Calculated properties

According to r2SCAN+rVV10 with HSE06 band edges, the face-centered cubic Rh (100)/sulvanite-type Cu₃TaTe₄ (100) contact (remark: this method failed a lab check: a barrier's change between two metals on one substrate) has a Schottky barrier to the conduction band of 0.753 eV and a Schottky barrier to the valence band of 0.880 eV.

At the r2SCAN+rVV10 with HSE06 band edges level, rhombohedral LaAlO₃ (11-20) covered by monoclinic InTaO₄ (110) shows a valence band offset of InTaO₄ with respect to LaAlO₃ of -0.673 eV and a conduction band offset of InTaO₄ with respect to LaAlO₃ of -0.557 eV.

When the interface of Ge with Si is measured, the valence band offset is 0.78 eV (in size, unstrained, derived from SiGe alloy core levels assumed as reference, spatially resolved EELS). When the interface of Ge with Si (amorphous) is measured, the conduction band offset is 0.5 eV (Si's edge is the higher, film, a-Si/a-Ge, from optical gaps and measured zero valence offset). At the HSE06 with spin–orbit coupling level, the interface of Ge with Si on Si₀.₇₁₈₇₅Ge₀.₂₈₁₂₅(110) shows a conduction band offset of Si with respect to Ge of -0.346 eV, a valence band offset of Ge with respect to Si of 0.941 eV, a theoretical band gap E_g of Ge of 0.448 eV and a theoretical band gap E_g of Si of 1.04 eV.

At the r2SCAN+rVV10 with HSE06 band edges level, antifluorite K₂S (111) covered by trigonal MgO₂H₂ (0001) shows a valence band offset of MgO₂H₂ with respect to K₂S of -1.70 eV and a conduction band offset of MgO₂H₂ with respect to K₂S of 1.49 eV.

According to r2SCAN+rVV10 with HSE06 band edges, tetragonal Ca₄As₂O (001) covered by cubic KCl (100) has a valence band offset of KCl with respect to Ca₄As₂O of -4.38 eV and a conduction band offset of KCl with respect to Ca₄As₂O of 0.353 eV.

According to r2SCAN+rVV10, the cubic K₂SiF₆ (111)/cubic CdF₂ (111) interface has a work of separation W_sep of 0.288 J/m2, a shortest nearest-neighbour distance across the interface of 2.60 Å and a potential step due to the interface dipole of -0.982 eV.

At the r2SCAN with HSE06 band edges level, CoSi2 on BP(110) (remark: this method failed a lab check: a barrier's change between two contacts on one III–V crystal; this method failed a lab check: a barrier's change between two nitrides or other such compounds on Si or Ge) shows a Schottky barrier to the conduction band of 1.20 eV and a Schottky barrier to the valence band of 0.746 eV.

At the r2SCAN meta-GGA level, tetragonal Ba₂TiO₄ in #139 shows a net magnetization of 0.00 μB per atom.